| Compound | Space group | Case | Theory | Remark | Result |
|---|---|---|---|---|---|
| Cd<sub>2</sub>ZnSSe<sub>2</sub> | P3m1, no. 156 | neutral V<sub>Cd</sub> defect (site 2 of 4), 36-atom supercell, elemental reference states | LDA | doubtful: it includes the strain energy of another functional's geometry | formation energy 3.94 eV |
| LaSnO | - | slab cut parallel to the (100) plane, ca. 10 Å thick, in the ordered crystal's own setting | PBEsol | - | work function 2.83 eV |
| Ag2Zn3Ga2 | C2/m | (001) surface, 19.6 Å film | r²SCAN | - | work function 4.46 eV |
| Ta<sub>7</sub>W<sub>5</sub> | Cmmm, no. 65 | - | HSE06 | - | density of states within about 0.4 eV of the Fermi level 0.680 states/eV per atom |